Simulation summary

compound, space group, system, method, remark, result
Mn₇Fe, #225, -, PBEsol+DMFT, -, largest screened d-shell local moment in the paramagnetic phase 0.604 Bohr magnetons; maximum equal-time d-shell moment 2.104 Bohr magnetons
Sn3Te4, R-3m, "Bi substituting for Sn (site 2 of 2), 1 in 12", BEEF-vdW, -, density of states N(E) averaged over approximately EF ± 0.4 eV 0.499 states/eV per atom
CoVS₃(100) surface, #11, t_film = 5.8 Å, PBEsol+DMFT, -, largest screened d-shell local moment in the paramagnetic phase 0.571 Bohr magnetons; maximum equal-time d-shell moment 1.883 Bohr magnetons; mass enhancement m*/m 1.500
LaIn3Bi2, C2/c, "(001) surface, 4.6 Å film", optPBE-vdW, -, ionization potential (IP) 4.29 eV
KRbCl₄F₂, #123, -, DFT-HSE06, doubtful, orientationally averaged effective hole mass (harmonic average) 2.454 mₑ
Bi₃GaO₆(001) surface, #14, t_film = 12.2 Å, DFT-r2SCAN, "doubtful: the cells may differ in a second way, such as a distortion that only some of them made, so their differences needn't come from the stated change", surface formation energy 0.61 J m⁻²
LaIrIn₄, #51, -, r2SCAN+SOC, -, density of states N(E) averaged over approximately EF ± 0.4 eV 0.388 states/eV per atom
Cd₄SnS₄Se, #160, "neutral cadmium vacancy (site 1 of 4), 30-atom simulation cell", DFT-PBEsol, doubtful: it relaxed to a cell whose proportions differ from the given one's by over 8%, density of states N(E) averaged over approximately EF ± 0.4 eV 0.153 states/eV per atom
Sr₂RuGa₆, #147, -, DFT-HSE06, -, density of states N(E) averaged over approximately EF ± 0.4 eV 0.332 states/eV per atom
Ti3Co2Cu3, P-62m, -, DFT-r2SCAN, -, density of states N(E) averaged over approximately EF ± 0.4 eV 0.629 states/eV per atom
Ca₂MoO₅, #5, -, DFT (LDA), doubtful: it includes the strain energy of another functional's geometry, enthalpy of formation -2.96 eV atom⁻¹
V₃Al, #123, "chromium-for-vanadium substitution (9-fold site), 1/24 substitution", MACE-MPA-0 (machine-learned potential), -, substitution energy E_sub 0.21 eV
ordered GaP₀.₁₂₅As₀.₈₇₅, #146, "germanium-for-gallium substitution (site 2 of 4), 1/16 substitution", r2SCAN+D3(BJ)-ATM, doubtful, total spin moment ms of the cell 0.926 Bohr magnetons
TaNbSi, -, "film with its surfaces parallel to the (110) planes, approximately 9 Å in thickness, {112}-oriented in the parent tetragonal frame, tungsten in place of the outermost tantalum", DFT-r2SCAN, -, density of states N(E) averaged over approximately EF ± 0.2 eV 0.705 states/eV per atom
CoAg3Al3, R3m, "neutral Ag vacancy (site 1 of 3), 28-atom cell", DFT-PBEsol, -, average outward displacement of the defect's nearest neighbors -0.005 angstrom
BaCaGeS4, P21/m, "Cl substituting for S (site 1 of 3), 1 in 16", DFT-PBEsol, -, total spin moment ms of the cell 1 Bohr magnetons; maximum site-projected spin moment 0.197 Bohr magnetons